diamond-cubic Ge (Fd-3m), substitutional Fe, at the measured lattice, charge -2, spin 2, about D2d symmetry, nucleus: Ge with 4 Ge at 2.43 to 2.46 Å, 4.01 Å from the atom with the most spin, mean of 4 alike / DD-PBE0 on HSE06 geometries (remark: the isotropic part lacks core polarization) / ⁷³Ge Fermi contact hyperfine interaction: -1.82 MHz / ⁷³Ge dipolar hyperfine constant T (A∥ = a<sub>iso</sub> + 2T): -0.12 MHz